Computed values

Calculations on the gas-phase dissociative ionization e⁻ + SiF2(OSiMe3) → SiF(OSiMe3) + F⁺ + 2 e⁻ with PBE0-D3(BJ)//ωB97X-D3(BJ) (remark: not checked against measurements) yield a reaction threshold energy from thermochemistry at 0 K of 22.02 eV. Calculations on tetragonal As₂CuY (P4/nmm, #129) (r2SCAN lattice parameters and atomic positions) with HSE06 + Boltzmann transport with a constant relaxation time (remark: the same calculation in r2SCAN missed its lab check on Hall coefficients for a constant mean free path; the mean Hall coefficient's sign depends on the scattering that is assumed; so anisotropic that a polycrystal's value can lie far from the mean; numerically unsure, as it hardly conducts in one direction) yield an initial slope dρ_H/dB of the ordinary Hall resistivity for B ∥ a at 295 K (negative if electron-like) of -9.17 ×10⁻¹⁰ m³/C, a low-field ordinary Hall coefficient R_H at 295 K for B ∥ c of 0.584 ×10⁻¹⁰ m³/C and an ordinary ⟨R_H⟩ (295 K, B → 0, orientation average) of -5.92 ×10⁻¹⁰ m³/C. Calculations on tetrakis(dimethylamido)molybdenum adsorbed on bare TiSi₂ (C54) (001) (at a gas pressure of 10 Pa, in a 1.57 nm² simulation cell) with transition-state theory on optB88-vdW//r²SCAN+rVV10 (remark: not checked against measurements; the slab has a lower form) yield a common logarithm of the fraction of sites occupied by the intact molecule at equilibrium at 250 °C, disregarding reactions of 0.0. Calculations on Al replacing Ru at the Σ7 (321) symmetric tilt boundary about [1̄11] in CsCl-type RuAl (1.00 nm² per antisite atom) with PBEsol (remark: not checked against measurements) yield a Rice-Wang strengthening energy per antisite atom (positive = strengthening, negative = embrittling), antisite atom at its most stable site on either fracture surface of -1.33 eV. Calculations on the surface reaction SiIN(CH₃)₂_ads → N(CH₃)₂_ads + SiI_ads on Mo₃Si(110), Si termination with RPBE//rev-vdW-DF2 (remark: not checked against measurements) yield an energy of reaction with all species adsorbed separately of 0.18 eV. With HSE06 on r²SCAN geometries, we obtain for an O atom (bonded to 3 In; 2.99 Å from the defect) at interstitial H (charge -1; as a hydroxyl; nearest metals In at 2.6 Å, In at 2.6 Å, In at 2.8 Å, In at 2.9 Å and In at 3.0 Å) in amorphous In-Ga-Zn oxide (In:Ga:Zn = 10:1:1) (remark: such values missed their lab check; a learned potential made the glass; it may ionize in a larger cell; metals trap two of the electrons, and in HSE06 such forms are almost never as stable as charge +1; includes a lasting rearrangement of the glass) a ¹⁷O quadrupolar coupling constant C_Q of 4.38 MHz. Calculations on gaseous CrO2H(OiPr) (name: hydrido(isopropoxo)dioxochromium) with ωB97M-V//ωB97X-D3(BJ) (remark: not checked against measurements; the double hybrid and the other functionals disagree) yield an IE_v of 11.16 eV, an IE_ad (rearranged cation structure) of 7.28 eV, an E(neutral) − E(anion) with both at the neutral equilibrium geometry of 2.16 eV, an adiabatic electron affinity (AEA) of 2.80 eV and a vertical photodetachment energy of the anion of 3.41 eV. With r²SCAN+rVV10, we obtain for the etch step *PtF2 + *F → PtF3(g) (the Pt is an adatom, and takes F from the terrace) on Pt(111) with 0.9 F per nm² on its terrace (1.07 nm² cell) (remark: its electronic state is in doubt) an interatomic Pt-F distance in the activated complex (bond made by the reaction) of 2.19 Å, a Pt-F separation at the saddle point (bond broken in the reaction) of 2.49 Å and a ν_imag of the transition state (lower bound) of 192 cm-1. Calculations on the SiF₃ adsorbate on Mo(111) with r²SCAN+rVV10//rev-vdW-DF2 (remark: the same calculation in rev-vdW-DF2 missed its lab check) yield a formation energy relative to HF(g), SiH₄(g) and H₂(g) of -6.20 eV. With rev-vdW-DF2, we obtain for the reaction cyclo[C(CH2CH3)(SiI3)CHCHCHCH]* → cyclo[C(CH2CH3)(SiI2)CHCHCHCH]* + I* on Si-terminated CoSi2(111) (remark: this method missed its lab check) an activation barrier relative to the adsorbed reactant of 0.39 eV and an E_a,app (from the gas-phase reactant) of -0.41 eV. With r²SCAN + T-matrix and Boltzmann transport, we obtain for Ca_Al in AlN (1E20 defects/cc, defect charge -1, free-carrier scattering off) (remark: this method missed its lab check on dopants that give free carriers; the defect's scattering is probably a little low) a κ_L (⊥ c, 300 K) of 165 W/mK and a lattice thermal conductivity along the c axis at 300 K of 155 W/mK. With CCSD(T)//ωB97X-D3(BJ), we obtain for gaseous AsH2(vinyl) (name: vinylarsine) (remark: not checked against measurements) an IE_v of 9.76 eV and an adiabatic ionisation energy of 8.86 eV. With RPBE on rescaled r²SCAN geometries, we obtain for a freestanding NW (wire axis ∥ [111], D = 0.57 nm) of cubic Ta (Im3̄m, #229) (4 atoms per unit cell) (remark: not checked against measurements; partly reconstructed from the ideal cut) a formation energy per atom relative to the parent bulk crystal at 0 K of 2.077 eV per atom and an energy relative to bulk, normalised to the nominal surface area (T = 0 K) of 2.56 J m-2. With r²SCAN+rVV10, we obtain for the reaction Ta-O + H2 → Ta-H + H-O of one molecule with one Ta-O bond in a-Ta₂O₅ (molecule alongside, prior to cleavage of one 1.92 Å bond chosen for its low-lying saddle point, between the attacked Ta (bonded to 5 O) and the leaving O (bonded to 2 Ta, angle at O 132°)) (remark: a learned potential made the glass) a Bader charge on the attacked Ta atom of 2.96 e, an AIM charge on the departing oxygen atom of -1.17 e, a Bader charge of the molecule's attacking hydrogen of -0.06 e and a transferred-H Bader charge of 0.09 e. With r²SCAN+rVV10, we obtain for Ir_5 on monolayer h-BN (lowest-energy 3D or upright configuration) a r_min(Ir-Ir) within the cluster of 2.33 Å, a shortest bond length to surface B of 2.17 Å, a cluster charge by Bader (QTAIM) partitioning of 0.00 e, a cluster net spin magnetic moment from Hirshfeld analysis of 4.8 μ_B and an energy to detach the cluster from the support with its shape held frozen (positive if bound) of 2.66 eV. Calculations on a Ga vacancy near the interface of Al2O3 on GaN(0001) (depth 4.2 Å in GaN, interface 2 = N-polar (0001̄) GaN meeting Al₂O₃, 4 N nearest neighbours) with HSE06 (remark: one site in one model; the defect moves or rebonds away from this site; includes a wider rearrangement of the stack; not converged with the cell's size; this method missed its lab check) yield a thermodynamic charge transition level ε(+3/0) referenced to the GaN valence band maximum of 1.06 eV, a (+3/0) charge transition level below the CBM of GaN of 2.15 eV, an E_t − E_v (+3/0), a-Al₂O₃ of 2.54 eV and a CTL (+3/0) depth below the a-Al₂O₃ CBM of 2.90 eV. With HSE06, we obtain for w-ZnS:Ca with Ca at 16.7% of cation sites (stress-free, Zn₄₀Ca₈S₄₈ SQS supercell, one configuration, monodomain) (remark: not checked against measurements; uncertain, as one strain is very soft; functionals disagree widely) a piezoelectric modulus d33 of 11.5 pm/V. With optB86b-vdW, we obtain for a bilayer of α-In2Se3 (fourfold side down) on α-In2Se3 (fourfold side up) sliding from AcBbA BcCaB to AcBbA CaAbC stacking (at +4% biaxial strain, sites lettered from the bottom, anions in capitals) (remark: not checked against measurements) a fixed lattice constant (a = (1 + ε)a_monolayer at the applied strain ε) of 4.209 Å, a change in the electrostatic potential step (top vacuum minus bottom vacuum) of -38.8 mV, a switchable 2D polarization (half the absolute change in out-of-plane dipole moment per unit area) of 0.172 pC/m, a single-layer 2D elastic constant C11 of 49.6 N/m and a single-layer 2D elastic constant C12 of 18.8 N/m. Calculations on Ge_P in InP (μ_i = μ_i(pure element) for every species) with HSE06 (remark: not checked against measurements) yield a formation energy for E_F in the middle of the band gap of 1.60 eV, a most stable charge state with the Fermi level at midgap of -1 e, a formation energy E_f of the defect with charge 0 for a Fermi level at the top of the valence band of 1.93 eV and a formation energy E_f of the defect with charge -1 for a Fermi level at the top of the valence band of 2.30 eV. Calculations on the N_O defect in a-Ga-Zn-O (Ga/Zn = 5/1) (on a host O site, original nearest neighbours Ga (1.90 Å), Ga (1.92 Å), Zn (2.01 Å) and Zn (2.12 Å)) with DD-PBE0 (remark: a learned potential made the glass; not checked against measurements, and a related check on crystals missed; a single hole may be bound too weakly; one site in one model) yield a (+1/0) defect level below the bottom of the conduction band of 1.90 eV, a (0/-1) defect level below the bottom of the conduction band of 2.31 eV, a (+1/0) defect level above the top of the valence band of 2.79 eV and a (0/-1) defect level above the top of the valence band of 2.38 eV. Calculations on Zr_Sb in tellurantimony (Sb₂Te₃) with HSE06 yield a closest zirconium–tellurium distance, charge state +1 of 2.90 Å and an off-centre displacement of the Zr atom at charge +1 of 0.20 Å. With r2SCAN, we obtain for a Si dangling bond (backed by two Si and one O) near the interface of SiO2 on Si(001) under 1.5% biaxial compression (at a depth of 0.8 Å in the Si from interface 2) (remark: one site in one model; shallow levels aren't counted) a ground-state charge state in the p-type limit (E_F at the Si VBM) of 1 e and an equilibrium charge state at E_F = E_C in Si of 0.00 e. With PBE0-D3(BJ)//ωB97X-D3(BJ), we obtain for dissociative electron attachment to gas-phase Zn(OH) giving OH⁻ and Zn (remark: not checked against measurements) a reaction threshold energy from thermochemistry at 0 K of 0.19 eV. Calculations on the aqueous conversion of [Cu(NH3)3(H2O)2]²⁺ (square pyramidal, doublet) to [Cu(NH3)3(H2O)]²⁺ (square planar, doublet) (balanced by liquid water) with r²SCAN-D4/SMD//B3LYP-D4 with no outer waters (remark: not checked against measurements) yield a standard Gibbs free energy change at 25 °C of 8.9 kJ mol⁻¹. With r²SCAN-D4//ωB97X-D3(BJ), we obtain for the gas-phase dissociative ionization e⁻ + CF3OCHF2 → CHF2OCF2⁺ + F + 2 e⁻ (parent molecule: difluoromethyl trifluoromethyl ether) a reaction threshold energy from thermochemistry at 0 K of 13.11 eV. Calculations on gaseous AlMe2(NHtBu) (name: (tert-butylamido)dimethylaluminium) with r²SCAN-D4//ωB97X-D3(BJ) (remark: this method's mean absolute error is over its lab check's limit) yield an IE_v of 8.29 eV. Calculations on the initial uptake of (tert-butyl)phosphine with no inhibitor on clean Si(100)-p(2×2) with buckled dimers vs. amorphous Al₂O₃ with 7.2 OH/nm² (precursor pressure at the surface 10 Pa) with transition-state theory on r²SCAN+rVV10 (no better than guessing on published processes) (remark: this method missed its lab check on sticking probabilities; first steps on ideal surfaces, not a film's selectivity; one patch of a glass that a learned potential made; the limits are for a further step that takes 1 s or no time; the slab has a lower form; this approach missed its lab check on selectivity; uptake on Al2O3 may be too low; uptake on bare Si may be too low) yield a lower bound on log10 of the ratio of the uptake rate on bare Si to that on Al₂O₃ at 400 °C of 9.9, a lower bound on log10 of the ratio of the uptake rate on bare Si to that on Al₂O₃ at 500 °C of 7.0, a lower bound on log10 of the ratio of the uptake rate on bare Si to that on Al₂O₃ at 600 °C of 5.4, an upper limit of the log10 uptake rate ratio, bare Si vs. Al₂O₃, at 400 °C of 16.7, an upper limit of the log10 uptake rate ratio, bare Si vs. Al₂O₃, at 500 °C of 15.7 and an upper limit of the log10 uptake rate ratio, bare Si vs. Al₂O₃, at 600 °C of 14.4. With PBEsol on r²SCAN+rVV10 geometries, we obtain for the short-circuited TaN(111)/wz-GaN(0001)/TaN(111) heterostructure with each electrode terminated by its Ta plane (single-domain film of 8 cation layers, rocksalt TaN strained to the film lattice) (remark: the same calculation in r2SCAN+rVV10 missed its lab check; an interface reacted; a band edge is near the Fermi level in r2SCAN+rVV10, so carriers may spill into the film; includes any change in the interface's bonding) a Δφ_Bn on switching P from pointing toward the electrode to pointing away from it of 0.47 eV. Calculations on w-AlN:Sc with Sc at 27.1% of cation sites (Al₃₅Sc₁₃N₄₈ SQS (one configuration), (0001) film strained biaxially by 0%, homogeneous +P to -P or reverse switching through the layered hexagonal structure) with LDA yield a spontaneous polarisation along c, taken as half the switched charge of 115.6 μC/cm². Calculations on S_O in rutile GeO₂ (charge state 0, defect concentration 1×10²⁰ cm⁻³, orientational average) with PBEsol (partly with r²SCAN force constants) + T-matrix and Boltzmann transport (remark: the same calculation in r2SCAN missed its lab check) yield a κ_L (300 K, defect mass perturbation only) of 43.8 W/mK and a κ_L (300 K, defect IFC perturbation only) of 36.3 W/mK. With PBE0-D3(BJ), we obtain for the gas-phase reaction ZnMe(SH) → ZnMe + SH a d_reactant(Zn-S), leaving ligand of 2.159 Å, a total Wiberg-Mayer bond order to the dissociating ligand of 0.53, a compliance-based force constant of the bond that breaks of 207 N/m, a q_Bader(LG), reactant (LG = leaving group) of -0.48 e and an electronic dissociation energy with fragments kept at their geometries in the reactant of 369 kJ mol⁻¹. With r2SCAN, we obtain for Nᵢ in monoclinic HfO₂ (P2₁/c, #14) (total spin moment of 0 μB in the +1 charge state and 1 μB in the 0 charge state, with a metastable structure in the 0 charge state) (remark: one vibration describes it poorly; the host also self-traps holes; such barriers missed their lab check, and real ones can be far lower) a ΔE_b for hole capture, q = 0 (classical, from potential energy curves along the configuration coordinate) of 0.06 eV.